First-principles data

Calculations on Se substituting for S (3-fold site) in AgAuS2 (silver gold sulfide) (space group P2_1/c) (6.25% Se) with HSE06 yield an a-axis lattice constant of 6.313 Å, a unit-cell edge length b of 8.956 Å, a c-axis length of 6.486 Å, a mean dopant-site bond length (CN = 3) of 2.501 Å and a relative change in volume per atom of 0.831 %. With r2SCAN, we obtain for Li substituting for Au (site 1 of 3) in Sr2MgAu4In3 (space group C222) (1 in 12) an a-axis lattice constant of 6.627 Å, a unit-cell edge length b of 6.601 Å, a c-axis length of 11.31 Å, a mean dopant-site bond length (CN = 4) of 2.755 Å and a relative change in volume per atom of -0.289 %. With r2SCAN, we obtain for Bi substituting for Hg in ordered Mg0.5Cd0.25Hg0.25Te (space group P3m1) (1 in 4) an a-axis lattice constant of 4.637 Å, a c-axis length of 15.19 Å, a mean dopant-site bond length (CN = 4) of 3.105 Å and a relative change in volume per atom of 2.119 %. Calculations on CeMn2Si2 (cerium manganese silicide) (space group I4/mmm) with PBEsol yield an a-axis lattice constant of 3.896 Å, a c-axis length of 10.25 Å, a density of 6.537 g/cm³, a mean distance to the closest neighbouring atom of 2.483 Å and a Ce–neighbour distance averaged over the 16 closest atoms of 3.122 Å. Experimentally, it has a = 4.01, c = 10.523 Å (ThCr2Si2 type, powder, X-ray diffraction). With r2SCAN, we obtain for Al substituting for Fe in MnFeSi (manganese iron silicide) (space group P-62m) (11.1% Al) an a-axis lattice constant of 6.399 Å, a c-axis length of 3.101 Å, a mean dopant-site bond length (CN = 4) of 2.484 Å and a relative change in volume per atom of 0.878 %. Calculations on ordered PbSnSe1.5Te0.5 (space group Amm2) with r2SCAN+rVV10 yield an a-axis lattice constant of 8.774 Å, a unit-cell edge length b of 4.325 Å, a c-axis length of 12.07 Å, a density of 7.367 g/cm³, a mean distance to the closest neighbouring atom of 2.816 Å and a Pb–neighbour distance averaged over the 5 closest atoms of 3.070 Å. With r2SCAN, we obtain for Te substituting for B (site 1 of 2) in Ga2AlB2As5 (space group Cm) (1 in 12) an a-axis lattice constant of 19.82 Å, a unit-cell edge length b of 3.810 Å, a c-axis length of 5.335 Å, a mean dopant-site bond length (CN = 4) of 2.760 Å and a relative change in volume per atom of 2.869 %. With r2SCAN, we obtain for Zr4SnC2Se (space group P-6m2) an a-axis lattice constant of 3.432 Å, a c-axis length of 13.59 Å, a density of 7.029 g/cm³, a mean distance to the closest neighbouring atom of 2.483 Å and a shortest interatomic distance d_min of 2.328 Å. With r2SCAN, we obtain for ordered Ga0.5Al0.5As (space group P-3m1) an a-axis lattice constant of 3.782 Å and a c-axis length of 6.030 Å. With r2SCAN, we obtain for P substituting for N (next to 3 Mg and 3 Ta) in Mg4Ta3MnN8 (magnesium tantalum manganese nitride) (space group R-3m) (1 in 16) an a-axis lattice constant of 6.248 Å, a c-axis length of 15.45 Å, a mean dopant-site bond length (CN = 6) of 2.355 Å and a relative change in volume per atom of 4.786 %. Calculations on Ag substituting for Au in tetra-auricupride (AuCu) (12.5% Ag) with r2SCAN (remark: doubtful: the k-mesh, or the interpolation on it, may be too coarse) yield an a-axis lattice constant of 2.837 Å, a c-axis length of 3.607 Å and a mean dopant-site bond length (CN = 12) of 2.742 Å. With r2SCAN, we obtain for Mg3IrZn8 intermetallic (space group P3m1) an a-axis lattice constant of 5.033 Å and a c-axis length of 8.175 Å. With r2SCAN, we obtain for Zn substituting for Si in reidite (ZrSiO4) (space group I41/a) (1 in 8) an a-axis lattice constant of 4.777 Å, a c-axis length of 10.54 Å, a mean dopant-site bond length (CN = 4) of 1.886 Å and a relative change in volume per atom of 1.700 %. With r2SCAN, we obtain for Bi substituting for Cd in ordered Mg0.5Cd0.25Zn0.25S (space group I-42m) (1 in 4) an a-axis lattice constant of 5.792 Å, a c-axis length of 10.96 Å, a mean dopant-site bond length (CN = 4) of 2.763 Å and a relative change in volume per atom of 2.220 %. Calculations on Ag4SSe (space group P4mm) with r2SCAN yield an a-axis lattice constant of 5.833 Å and a c-axis length of 4.153 Å. With r2SCAN, we obtain for Se substituting for As (next to 3 As and 1 Fe) in FeAs4 (space group C2/m) (1 in 24) an a-axis lattice constant of 10.31 Å, a unit-cell edge length b of 3.769 Å, a c-axis length of 4.964 Å, a mean dopant-site bond length (CN = 4) of 2.518 Å and a relative change in volume per atom of 0.756 %. Calculations on Bi substituting for Te (site 2 of 2) in Ag2ZnSnSTe3 (space group Cm) (1 in 12) with r2SCAN yield an a-axis lattice constant of 8.159 Å, a unit-cell edge length b of 8.863 Å, a c-axis length of 7.681 Å, a mean dopant-site bond length (CN = 4) of 2.903 Å and a relative change in volume per atom of -0.278 %. Calculations on Cd6ZnS4Se3 (space group R3m) with r2SCAN yield an a-axis lattice constant of 4.175 Å and a c-axis length of 72.25 Å. With r2SCAN, we obtain for SnGeTe2 (space group C2) an a-axis lattice constant of 7.542 Å, a unit-cell edge length b of 13.85 Å and a c-axis length of 7.583 Å. With r2SCAN, we obtain for La2NTe (space group Cccm) an a-axis lattice constant of 5.887 Å, a unit-cell edge length b of 13.37 Å and a c-axis length of 5.950 Å. Calculations on As substituting for N (next to 4 Hf) in LaCuHf2N4 (space group Cmcm) (1 in 16) with r2SCAN yield an a-axis lattice constant of 3.382 Å, a unit-cell edge length b of 11.13 Å, a c-axis length of 11.24 Å, a mean dopant-site bond length (CN = 4) of 2.532 Å and a relative change in volume per atom of 4.400 %. Calculations on InScO3 (indium scandium oxide) (space group P6_3/mmc) with PBEsol yield an a-axis lattice constant of 3.431 Å, a c-axis length of 12.54 Å, a density of 5.399 g/cm³, a mean distance to the closest neighbouring atom of 2.082 Å and a shortest interatomic distance d_min of 1.981 Å. Calculations on Ba2Au3Si (barium gold silicide) (space group Pmm2) with r2SCAN yield an a-axis lattice constant of 4.558 Å, a unit-cell edge length b of 4.592 Å and a c-axis length of 7.996 Å. With r2SCAN, we obtain for Cu substituting for Si (site 2 of 3) in orthorhombic barium silicide (space group Pnma) (1 in 16) an a-axis lattice constant of 8.783 Å, a unit-cell edge length b of 6.763 Å, a c-axis length of 11.82 Å, a mean dopant-site bond length (CN = 3) of 2.452 Å and a relative change in volume per atom of -1.000 %.